r2SCAN ΔSCF run on m-phase HfO₂(010) film between TiN(001) contacts, O atom (bonded to 1 Mg at 2.05 Å and 3 Hf at 2.11 to 2.19 Å; bonded to the added Mg; 4.3 Å into the monoclinic HfO2(010) from the electrode's outer plane) at Mg on Hf's site (3.2 Å into the monoclinic HfO2(010) from the electrode's outer plane) in a stack (remark: atoms' shifts narrowly missed their lab check; one small model of the interface; the stack has a lower, rebuilt form; the shift's zero is unsure by a few tenths of an eV) finished: ΔBE(O 1s) vs. the defect-free m-HfO₂(010) mean at 3–5.5 Å from the metal = 0.00 eV
PBEsol run on α-cristobalite SiO₂(101) surface with 4.9 single silanol groups per nm², band of the symmetric Si-C stretch of CH3 bonded to Si (mixed with the motion of the slab's own bonds; symmetric Si-O stretch of O bonded to two Si; one mode per cell) at the reacting site after the step O-H* + SiMe3(OEt) → O-SiMe2(OEt)* + CH4, cell covering 1.6 square nanometres (remark: the product may have lower forms) finished: avg. bond length (stretching bonds) = 1.852 angstrom
r2SCAN+rVV10 run on a single Ta adatom on Cu(110) under 3% of biaxial tension (remark: this method missed its lab check on metal adatoms; the adatom is metastable, as it's lower once it enters or rearranges the surface) finished: adatom binding energy relative to the free atom (negative = bound) = -5.351 eV
r2SCAN on HSE06 geometries run on GaN, Sc_Ga–Li_Ga center, charge 0, spin 1, about Cs symmetry, nucleus: Ga with 4 N at 1.93 to 1.96 Å, 1.96 Å from the atom with the most spin, mean of 2 alike (remark: the isotropic part lacks core polarization; in a test radical the isotropic part was over 25% off the all-electron value) finished: A_iso(⁶⁹Ga) = -49.8 MHz, b(⁶⁹Ga) (axial hf term, A∥ = a + 2b) = 1.09 MHz
LAK on r2SCAN geometries run on indium gallium oxide (amorphous, 2 In per 1 Ga), O atom (bonded to 3 In and 1 Ga; 3.12 Å from the defect) at interstitial H (charge -1; as H on metal; nearest metals In at 1.8 Å, In at 1.9 Å, In at 2.9 Å, In at 3.0 Å and Ga at 3.7 Å) (remark: such values missed their lab check; a learned potential made the glass; usually not the lowest form at this charge) finished: electric quadrupole coupling constant C_Q of the O-17 nucleus = -2.56 MHz
PBEsol run on As-substituted zinc blende Al₀.₆₇Sc₀.₃₃N (8.33% of anion sites), zero stress, one Al₃₂Sc₁₆N₄₄As₄ special quasirandom structure (SQS) (remark: not checked against measurements) finished: cell length a = 4.622 angstrom
PBEsol on HSE06 geometries run on tetragonal SrTiO3 (space group I4/mcm), Mn on Ti's site, charge 0, spin 3/2, about C1 symmetry, nucleus: Mn with 6 O at 1.86 to 1.96 Å, part of the defect and with the most spin (remark: not checked against measurements; some of the distortion may be the host's own; its structure isn't quite that of the measured centre) finished: nuclear quadrupole coupling constant of ⁵⁵Mn = 0.83 MHz
DD-RSH-CAM run on stibnite Sb₂S₃, Znᵢ center (remark: a lower state may be missing; this method missed its lab check) finished: (2+/0) transition level above the valence band = 1.12 eV, (2+/0) transition level below the conduction band = 0.69 eV
PBEsol ΔSCF on r2SCAN geometries run on zircon (ZrSiO₄), Y_Zr–F_O center, charge 0, atom: O with 1 Si at 1.61 Å, 1 Zr at 2.20 Å and 1 Y at 2.22 Å, 2.2 Å from the defect (remark: such values missed their lab check) finished: O 1s BE shift vs. pristine crystal = -0.31 eV
transition-state theory on PBEsol with r2SCAN+rVV10's prefactor run on a single Fe adatom at an A step (with a square microfacet) of Ir(111) (remark: the same calculation in r2SCAN+rVV10 missed its lab check on barriers; the prefactor is assumed, and may be tenfold off) finished: rate constant k(25 °C) per path for descent of the step by the exchange mechanism = 0.00063 s⁻¹, rate constant k(100 °C) per path for descent of the step by the exchange mechanism = 0.89 s⁻¹, rate constant k(250 °C) per path for descent of the step by the exchange mechanism = 3500 s⁻¹, rate constant k(400 °C) per path for descent of the step by the exchange mechanism = 340000 s⁻¹
RPBE ΔSCF on r2SCAN+rVV10 geometries run on half-monolayer (2×1) phase of O in triply coordinated sites on W(110), S atom (in C2H5S; bonded to C, and to 3 W of the surface) of reacted EtSH (split into C2H5S (on W) and H (on W)), at a coverage of 0.88/nm² (remark: its lab check passed, but had no case like this; other products may be lower) finished: binding energy of the S 2p3/2 photoemission line (zero at the Fermi level, calibrated using one measured line) = 162.56 eV
harmonic transition-state theory on r2SCAN+rVV10//rev-vdW-DF2 run on the reaction CH3CH2I* → CH2CH2I* + H* on Mo(110) precovered with 10.7 CO per nm², 1.12 nm² cell (remark: the same calculation in rev-vdW-DF2 missed its lab check on clean surfaces' barriers; the barrier may be too high, as the path starts above the reactants' lowest state; further bonds break past the saddle) finished: log10 of the forward rate coefficient in s⁻¹ at 200 °C = 0.5, log10 of the forward rate coefficient in s⁻¹ at 300 °C = 2.6, log10 of the forward rate coefficient in s⁻¹ at 400 °C = 4.0, log10 of the site-normalized backward rate constant in s⁻¹ at unit coverages, 300 °C = 8.7, log10 γ (reaction probability per gas-phase collision with the surface, no blocking by the layer, 300 °C) = -9.2
ωB97M-V//r2SCAN+rVV10 run on (110) surface of CuCl, reaction Cu(SMe2)* + SMe2(g) → Cu(SMe2)2* at a top Cu atom (originally bonded to 3 Cl), simulation cell with a 1.60 nm² cross-section parallel to the surface (remark: not checked against measurements; the whole slab distorted, so it may not be the real surface) finished: reaction energy of ligand uptake = -0.74 eV
LAK ΔSCF on r2SCAN geometries run on indium zinc oxide (amorphous, 1 In per 2 Zn), Zn atom (with a share of the trapped electrons; neighbours O at 1.98, 2.03 and 2.19 Å; nearest metal Zn at 2.60 Å; 1.46 Å from the defect) at an O vacancy with one H 2.9 Å away (charge -1; as H on metal; the missing O was bonded to 4 Zn; the metals nearest to the vacant site are Zn at 1.5 Å, Zn at 1.6 Å, Zn at 1.8 Å, Zn at 2.3 Å and Zn at 3.2 Å) (remark: not checked against measurements; a learned potential made the glass; it may ionize in a larger cell; metals trap two of the electrons, and in HSE06 such forms are almost never as stable as charge +1; without the cell's charged background, about 0.2 eV higher per unit of positive charge) finished: ΔE_B(Zn 2p) with respect to the pristine-film Zn average = -0.10 eV
rev-vdW-DF2 run on reaction Ni(CH2CHCH2)(Cp)* + H* → Ni(CH2CHCH2)* + CpH* on Ni/Si-terminated NiSi(010) (axes b < a < c) (remark: this method puts whole depositions too far uphill) finished: reaction energy with each species adsorbed separately = -1.82 eV
PBEsol run on Ag cluster with 5 atoms on Rh(111), adsorbed without reacting with the surface (remark: the same calculation in r2SCAN+rVV10 missed its lab check) finished: energy of the non-flat (heaped or upright) geometry referenced to the flat-lying geometry = 0.73 eV
PBE0-D3(BJ) on r2SCAN+rVV10 geometries run on Na₂Si₂O₅ in non-crystalline form, one triplet O2 molecule, at one cell's bottleneck, in a ring of 1 Na, 5 Si and 6 O atoms, centred 1.99 Å from the nearest atom of the undisturbed glass, closest contact O to Na 2.40 Å (remark: not checked against measurements; a learned potential made the glass; bonds of the glass change; the search can miss sites where the gas takes an electron or reacts) finished: permeation energy barrier ΔE_perm (top of the easiest pathway through the glass, with the free gas as zero) = 1.57 eV, E_TS − E_min for diffusion (TS: highest point of the easiest path through the glass, min: lowest-energy site) = 1.51 eV
r2SCAN + one-dimensional multiphonon theory with HSE06 coupling run on Si, Mnᵢ–Au_Si center, spin magnetic moments of 4 and 5 μB in charge states 0 and -1, respectively (remark: the carrier changes its orbital on the way; other routes probably dominate; such values missed their lab check badly, and real capture can be far faster) finished: electron-capture cross section of the 0 charge state at 300 K, direct multiphonon process = 1.5e-16 cm²
HSE06 run on diamond (C), Hᵢ–Be_C center, most favourable atomic arrangement for each defect charge finished: (0/1-) acceptor level above the valence band = 0.78 eV, pressure coefficient of the (0/-1) charge transition level with respect to the valence band edge = -2 meV/GPa, d(E_C − E_T)/dp, 0/-1 level = 8 meV/GPa
LAK on r2SCAN geometries run on amorphous indium gallium zinc oxide with an atomic ratio of In:Ga:Zn = 2:1:1, O atom (bonded to 1 In, 1 Ga and 1 Zn; 2.49 Å from the defect) at an O vacancy with one H 2.1 Å away (charge -1; as H on metal; the missing O was bonded to 2 In and 1 Ga; the metals nearest to the vacant site are Ga at 1.5 Å, In at 1.7 Å, In at 2.3 Å, Ga at 3.8 Å and In at 3.9 Å) (remark: such values missed their lab check; a learned potential made the glass; metals trap two of the electrons, and in HSE06 such forms are almost never as stable as charge +1) finished: electric quadrupole coupling constant C_Q of the O-17 nucleus = 5.62 MHz
PBEsol on HSE06 geometries run on AlN, Ti_Al–Ga_Al center, charge 0, spin 1/2, about C1 symmetry, nucleus: Al with 4 N at 1.86 to 1.90 Å, 3.17 Å from the atom with the most spin finished: ²⁷Al C_Q = 1.82 MHz, Voronoi spin population of the atom = 0.006 electrons
RPBE//rev-vdW-DF2 run on SiH₂Cl₂ adsorbed on silicon-terminated PtSi(011) (lattice axes b < a < c) with a precoverage of 5.1 F per nm², 1.58 nm² of surface per periodic cell (remark: the same calculation in rev-vdW-DF2 missed its lab check on clean surfaces) finished: E_ad (negative = bound) = 0.27 eV, ΔΔE_ads vs. clean surface (positive = weaker binding) = 0.05 eV
PBEsol ΔSCF on r2SCAN+rVV10 geometries run on hydroxylated monoclinic HfO₂ (1̄11) facet with 2.3 terminal OH and 2.3 μ-OH groups per nm², O atom (in C3H8AlO2; bonded to C and Al, and to Hf of the surface) of the adsorbed product of the step O-AlMe(OiPr)* + H2O → O-Al(OH)(OiPr)* + CH4 (earlier: AlMe2(OiPr) monomer binds at O-H and loses Me as CH4), at a coverage of 0.76/nm² (remark: not checked against measurements; the product may have lower forms) finished: O 1s core-level shift with respect to O bound to C and Al in gaseous dimethylaluminum isopropoxide = -0.07 eV
LC-ωPBE-D3(BJ)/SMD//B3LYP-D4 run on the aqueous cleavage of the Ge-Si bond of GeH2(OH)-SiH3 (a cluster model of SiGe) by HF with H3O⁺, 3 further explicit waters, etchant at 1 mol/L, its parts already together, direct path with no adduct (remark: this method missed its lab check; the change with temperature is unreliable; ωB97M-V's barriers for Ge and SiGe are far above those from measured etch rates) finished: log₁₀(k_TST/s⁻¹) per bond (80 °C, [preassociated etchant] = 1 M) = -15.4
r2SCAN-D4/SMD//B3LYP-D4 run on the aqueous cleavage of the Si-C bond of Si(OSiH3)(OH)2-CH3 (a cluster model of a low-k organosilicate) by two HF, 3 further explicit waters, etchant at 1 mol/L, its parts already together, associative path (remark: this method missed its lab check) finished: Gibbs free energy of association of the separated reactants into the reactant complex at 25 °C = 17.5 kJ mol⁻¹, G_rel of the 1st TS (Si–F formation with 2-fold H transfer, 25 °C, separated reactants as reference) = 67.9 kJ mol⁻¹, free energy of the adduct intermediate relative to the isolated reactants at 25 °C = 48.2 kJ mol⁻¹, free energy of the second transition state (Si–C bond breaking, 2 hydrogen transfers) with respect to the isolated reactants at 25 °C = 151.3 kJ mol⁻¹, ΔG of the product complex vs. separated reactants (25 °C) = -91.5 kJ mol⁻¹
r2SCAN on r2SCAN+rVV10 geometries run on bare cubic TaN(100), distorted, surface Ta atom (bonded to 5 N, and to S of the adsorbate; 0.6 Å below the adsorbate-free surface's top heavy atom) beside intact adsorbed MeSH, coverage 0.65 per nm² (remark: the thin slab distorts; the surface is metastable, as it has a lower form) finished: net Bader charge of the tantalum atom in the ground state = 1.84 e, final-state Bader charge of Ta, including the core-hole charge = 1.33 e
PBE0-D3(BJ)//ωB97X-D3(BJ) run on product complex (PC) for the ligand exchange InF₃(g) + SiH(CH₃)₃(g) → InHF₂(g) + SiF(CH₃)₃(g), singlet state (remark: not checked against measurements) finished: relative enthalpy at 298 K (vs. separated reactants) = -200.8 kJ mol⁻¹
PBEsol on r2SCAN geometries run on HfC (space group Fm3̄m), dissolved Fe, Δμ_i ≤ 0 and vacancy E_f ≥ 0 as the only bounds on the rich limits, no limits from other compounds (remark: the same calculation in r2SCAN missed its lab check; this route is in doubt) finished: activation energy for Hf-vacancy-mediated diffusion at equilibrium under Hf-rich conditions, referenced to the most stable site = 11.28 eV, Q (V_Hf mechanism, equilibrium, C-rich, from the most stable site) = 10.06 eV
r2SCAN with semicore states run on amorphous indium gallium zinc oxide with an atomic ratio of In:Ga:Zn = 1:3:6, O atom (bonded to 1 Ga and 3 Zn at 1.88 to 2.09 Å), defect-free quenched configuration #5 (remark: such values missed their lab check; a learned potential made the glass) finished: electric quadrupole coupling constant C_Q of the O-17 nucleus = 2.85 MHz
r2SCAN with HSE06 band edges + a hydrogenic model with r2SCAN's band mass run on ordered Mg₀.₁₂₅Zn₀.₈₇₅Se (space group F4̄3m), Ga_Mg center, ordered alloy (remark: the host's gap may be too narrow; this method missed its lab check) finished: (1+/0) donor level above the valence band = 2.47 eV, (1+/0) donor level below the conduction band = 0.02 eV
rev-vdW-DF2 run on subsurface interstitial B under the Si-terminated C49-TiSi2(021) surface, axes a < c < b, 1.2 B atoms/nm², most stable site up to 2.37 Å deep (remark: this method missed its lab check on pure metals; the real surface would probably be partly covered by its own adatoms; metastable, as a structure with a displaced host atom lies lower) finished: E_abs = E(host + B) − E(host) − [E(BH₃, gas) − 3/2 E(H₂, gas)] = 0.39 eV, relative energy vs. surface B = 1.16 eV
HSE06 on r2SCAN geometries run on amorphous indium gallium zinc oxide with an atomic ratio of In:Ga:Zn = 3:2:1, O atom (bonded to 2 In and 2 Ga; 2.88 Å from the defect) at an O vacancy with one H 2.9 Å away (charge -1; as H on metal; the missing O was bonded to 1 In, 1 Ga and 2 Zn; the metals nearest to the vacant site are Ga at 1.7 Å, In at 1.9 Å, Zn at 2.2 Å, Zn at 2.3 Å and In at 3.6 Å) (remark: such values missed their lab check; a learned potential made the glass; it may ionize in a larger cell; metals trap two of the electrons, and in HSE06 such forms are almost never as stable as charge +1) finished: electric quadrupole coupling constant C_Q of the O-17 nucleus = -3.44 MHz